crystal  symmetry  system  functional  remark  result
single Sn atom adsorbed on a free-standing 1H-MoS2 monolayer containing one substitutional Re at one Mo site  -  -  RPBE on r2SCAN+rVV10 geometries  not checked against measurements; a trap on the path costs more to leave  out-of-plane migration barrier through the layer from the landing site 5.59 eV
NH2 on C(111):H (diamond, one H per topmost C)  -  coverage 1.14 per nm², reacted: NH3 (with H from the surface, unbound)  HSE06-D3//r2SCAN+rVV10  not checked against measurements; other products may be lower  reactive adsorption energy from the gas (negative if exothermic) -0.63 eV
Al(C2H5)3 adsorbed on Al/Cu-terminated η2-CuAl(001) (axes b < c < a)  -  -  rev-vdW-DF2  this method missed its lab check on binding energies; some starts fell apart, so it may be short-lived  harmonic Gibbs free energy of adsorption at 10 Pa and 200 °C -0.06 eV; harmonic Gibbs free energy of adsorption at 10 Pa and 300 °C 0.23 eV; harmonic Gibbs free energy of adsorption at 10 Pa and 400 °C 0.52 eV
interstitial H at the coincidence interface of C54 TiSi2(001) with N-terminated wurtzite AlN(000-1)  -  1 solute per 0.79 nm², 4:9 surface-cell coincidence, twist 0.1°, AlN strain 2.5% and 1.9%, axes set so that a < b < c  r²SCAN  not checked against measurements; an idealized interface, with no sites tried inside the AlN  energy of the solute at its most stable segregation site minus that at an interstitial site in bulk TiSi2 -0.73 eV
In on S's site in free-standing monolayer 1T-HfS2  -  -  HSE  a shallow level, mostly set by the cell's size; depends on the cell's size; such values missed their lab check  transition level ε(+1/0) measured from the VBM 1.93 eV; transition level ε(+1/0) measured down from the CBM 0.25 eV; Fermi-level position of the +1/0 charge-state transition, with the vacuum level as zero -5.12 eV
the reaction cyclo[C(CCH2)CCHCHCH]* → cyclo[CCCHCHCH]* + CH2C* on Co/Si-terminated CoSi2(110)  -  -  harmonic transition-state theory on r2SCAN+rVV10//rev-vdW-DF2  the same calculation in rev-vdW-DF2 missed its lab check on barriers; the barrier may be too low, as DFT didn't follow the whole path  log10 of the rate constant of the forward reaction in s⁻¹ at 200 °C -6.2; log10 of the rate constant of the forward reaction in s⁻¹ at 300 °C -2.8; log10 of the rate constant of the forward reaction in s⁻¹ at 400 °C -0.3
the first transition state in the aqueous cleavage of the Si-H bond of SiH(SiH3)2-H (a cluster model of silicon) by F⁻  -  6 further explicit waters, etchant at 1 mol/L, associative path; at this point: Si-F forms  ωB97M-V/SMD//B3LYP-D4  -  WBI of the Si–H bond to the leaving group 0.92; partial charge on the central Si from IAO population analysis 0.42 e; IAO atomic charge on the departing H atom -0.15 e; WBI of the forming Si–F bond 0.20
adsorbed WF6 on tetragonal WSi2(112) (Si termination, 18.5 W/nm² preadsorbed)  -  A = 1.24 nm²  RPBE//rev-vdW-DF2  the same calculation in rev-vdW-DF2 missed its lab check on clean surfaces; an adsorbed state may be short-lived; it may split as it lands; the layer is metastable  adsorption energy ΔE_ads (exothermic negative) -3.11 eV
amorphous Ga-Zn-O with Ga:Zn = 1:1  -  O atom (bonded to 1 Ga and 2 Zn; 2.97 Å from the defect) at interstitial H (charge -1; as H on metal; nearest metals Zn at 1.7 Å, Zn at 1.7 Å, Ga at 2.6 Å, Ga at 3.0 Å and Zn at 3.4 Å)  LAK on r2SCAN geometries  such values missed their lab check; a learned potential made the glass; the structure isn't a minimum in HSE06; usually not the lowest form at this charge  C_Q(¹⁷O) 4.90 MHz
Pd hopping along the Cu/TiN coincidence interface (Cu(111) ∥ TiN(111), Ti-terminated)  -  periodic interface cell with 4:3 surface cells, 30° between the lattices, TiN strain -2.4% × -2.4%  RPBE  the same calculation in r2SCAN missed its lab check; an idealized interface; may depend on the cell's width  energy of interstitial or interstitialcy Pd above the most favourable Pd configuration there 2.59 eV
bare wurtzite ZnO(10-10)  -  ordered monolayer of the carboxylic acid C12H24O2 (R-COOH → RCOO* + H*, R = undecyl, H* on a surface anion), 3.98 molecules per nm², 2 per cell  r2SCAN+rVV10 on rev-vdW-DF2 geometries  this kind of calculation missed its lab check; such changes were mostly too negative  coating-induced vacuum level shift without band bending -0.61 eV
amorphous In-Ga-O with In:Ga = 2:1  -  O atom (bonded to 4 In; to 3 In without the defect; 2.41 Å from the defect) at an O vacancy holding one H (charge -1; as H on metal; the missing O was bonded to 2 In and 1 Ga; nearest metals In at 1.6 Å, Ga at 1.8 Å, In at 2.2 Å, In at 3.5 Å and In at 3.5 Å)  LAK on r2SCAN geometries  such values missed their lab check; a learned potential made the glass; it may ionize in a larger cell; metals trap two of the electrons, and in HSE06 such forms are almost never as stable as charge +1  C_Q(¹⁷O) -1.99 MHz
Ir-Al compound IrAl  Pm-3m, #221  interstitial He (He_i), lowest-energy site, He coordinated by 1 Al  r²SCAN  the real crystal is probably full of vacancies, unlike this ideal one; rough, from a coarse k-mesh  V_rel 9.5 Å³
amorphous In-Ga oxide (In:Ga = 1:5)  -  O atom (bonded to 1 In and 2 Ga; 3.90 Å from the defect) at an O vacancy holding one H (charge +1; as H on metal; the missing O was bonded to 3 Ga; nearest metals Ga at 1.5 Å, Ga at 1.9 Å, Ga at 3.4 Å, Ga at 3.6 Å and Ga at 3.6 Å)  r²SCAN  such values missed their lab check; a learned potential made the glass; includes a lasting rearrangement of the glass  C_Q(¹⁷O) 5.75 MHz; electric field gradient asymmetry parameter 0.33
antipolar orthorhombic (Pbca) HfO2 with Ag on 6.25% of the cation sites and compensating vacancies on 4.69% of the O sites  -  stress-free, one quasi-random Hf30Ag2O61 cell  r²SCAN  not checked against measurements  energy relative to the polar o-phase (Pca2_1) -12.1 meV per formula unit
interstitial Si near the interface of Si4O5N2 on Si(001)  -  0.3 Å into the amorphous Si4O5N2 from interface 1, bonded to 1 N + 3 Si at charge +2, bonded to 1 O + 2 Si at charge -2  HSE  one site in one model; the defect moves or rebonds away from this site; this method missed its lab check  Fermi contact coupling of 29Si at the atom carrying the most spin, charge state +1 -77.7 MHz
reaction SiH3Cl* → SiH3* + Cl* on Si-terminated C54-TiSi2(111) precovered with 3.9 (Cp) per nm²  -  A = 1.82 nm²  RPBE//rev-vdW-DF2  the layer has a lower arrangement that the search missed; the surface itself rearranges; DFT didn't follow the whole path  transition-state energy relative to the gas-phase reactant 1.73 eV
amorphous multicomponent oxide with In, Ga and Zn cations in a mole ratio of 1:4:1  -  O atom (bonded to 3 Ga; 3.35 Å from the defect) at interstitial H (charge -1; as H on metal; nearest metals Ga at 1.6 Å, Ga at 1.8 Å, Zn at 2.8 Å, Ga at 3.1 Å and In at 3.2 Å)  HSE06 on r2SCAN geometries  such values missed their lab check; a learned potential made the glass; usually not the lowest form at this charge  C_Q(¹⁷O) 4.91 MHz
zinc blende carborundum  -  Si-site Mn (MnSi), M_tot = 3 μ_B at q = 0, M_tot = 4 μ_B at q = -1  HSE  such values missed their lab check  E_rel (q = 0, from the q = -1 geometry) 0.33 eV; Huang–Rhys factor S for relaxation in charge state 0 from the geometry of charge state -1 5.0; effective mode energy in charge state 0, one-dimensional 0/-1 configuration coordinate 58 meV; E_rel (q = -1, from the q = 0 geometry) 0.37 eV; Huang–Rhys factor S for relaxation in charge state -1 from the geometry of charge state 0 5.4; effective mode energy in charge state -1, one-dimensional 0/-1 configuration coordinate 61 meV
theta-TaN  P-6m2  He migration by the interstitial mechanism, path: the lowest for long-range travel along one line  RPBE  not checked against measurements  activation energy for migration 1.17 eV; migration volume (positive if pressure raises the barrier) 0.3 Å³; dE_m/dε for in-plane biaxial strain, (001) plane (ε > 0 in tension) -59 meV/%; slope of the hopping barrier versus tensile strain for uniaxial loading along [100] -21 meV/%
ZnSe (F-43m) with As on 1.56% of the Se sites (3.4×10²⁰ cm⁻³)  -  periodic array of neutral dopants, at the undoped r2SCAN lattice, no spin-orbit coupling  LAK on r2SCAN geometries  not checked against measurements; its carriers are neither clearly free nor bound; the valence band edge is ill-defined  computed center of gravity of the majority-spin in-gap impurity band relative to the valence-band maximum 0.06 eV; computed E_min − E_VBM for the majority-spin impurity band in the gap 0.03 eV; computed E_top − E_VBM of the majority-spin in-gap impurity band 0.13 eV; electron occupancy of the in-gap impurity band in the majority-spin channel 88 %; As character of the majority-spin in-gap impurity band 15 %; total projected weight on As's neighbors of the in-gap impurity states in the majority spin channel 12 %
MgZnO2 (Pmc21) with Nb on 3.12% of the Zn sites (6.6×10²⁰ cm⁻³)  -  ordered alloy, periodic array of neutral dopants, at the undoped r2SCAN lattice, no spin-orbit coupling  TASK on r2SCAN geometries  not checked against measurements  scattering potential of the dopant for conduction electrons (product of cell volume and r.m.s. matrix element, wave vector change 0.56 Å⁻¹, 0.78 eV from the band edge) 87 eV Å³
hafnium dioxide  Pca21, #29  O-site N (NO), O site type: 3 × Hf at mean 2.10 Å, spin polarization 1 μB at q = +2 and 0 μB at q = +1, metastable minimum used for q = +1  r²SCAN  such values missed their lab check  E_rel (q = +2, from the q = +1 geometry) 1.15 eV; Huang–Rhys factor S for relaxation in charge state +2 from the geometry of charge state +1 29; effective mode energy in charge state +2, one-dimensional +2/+1 configuration coordinate 33 meV; E_rel (q = +1, from the q = +2 geometry) 1.17 eV; Huang–Rhys factor S for relaxation in charge state +1 from the geometry of charge state +2 33; effective mode energy in charge state +1, one-dimensional +2/+1 configuration coordinate 30 meV
near-interface oxygen vacancy in the a-Al2O3/SnO(001) stack  -  7.6 Å into the SnO from interface 1, total charge 0, reaction: the O vacancy + H2 → 2 H on its cations  HISS + transition-state theory with a kT/h prefactor  one path at one site in one model; not checked against measurements  log10 kf (kf in s⁻¹, ZPE-corrected) at 125 °C 8.0; log10 kf (kf in s⁻¹, ZPE-corrected) at 400 °C 10.2; log10 of the backward rate constant in s⁻¹, including ZPE correction, at 125 °C -2.1; log10 of the backward rate constant in s⁻¹, including ZPE correction, at 400 °C 4.2